Simulation summary

A Ge atom occupying a N lattice site (next to 3 Sc and 3 Y) in yttrium scandium nitride YSc₂N₃ in P3̄m1 (1 out of 12) was studied in TPSS, where its DOS near EF (about ±0.4 eV) equals 0.179 states/eV per atom.
Sb substituting for Nb in NbWS4 in R3m (1 in 4) was studied in vdW-DF-cx, where its DOS near EF (about ±0.4 eV) equals 0.244 states/eV per atom.
Within GGA-PBE, a neutral vacant Ru site in LaAlRu intermetallic in Imma (+2.25% biaxial strain in the (001) plane of the ordered structure, 24-atom supercell) is found to have a DOS near EF (about ±0.4 eV) of 0.692 states/eV per atom.
A Bi atom occupying a Ta lattice site in W₂CTa in R3̄m (1 out of 7) was studied in BLYP, where its DOS near EF (about ±0.4 eV) equals 0.539 states/eV per atom.
Within r²SCAN, Bi substituting for Ta in TaWS4 in P-6m2 (1 in 4) is found to have a DOS near EF (about ±0.4 eV) of 0.200 states/eV per atom.
Within LDA, Mg2Hg in Pnma is found to have a DOS near EF (about ±0.4 eV) of 0.311 states/eV per atom.
An O atom occupying a N lattice site in TaNbCN in P3m1 (with 11.1% oxygen) was studied in r²SCAN, where its DOS near EF (about ±0.4 eV) equals 0.464 states/eV per atom.
ordered PtGe₀.₂₅Si₀.₇₅ in Pm was studied in GGA-PBE, where its DOS near EF (about ±0.4 eV) equals 0.257 states/eV per atom.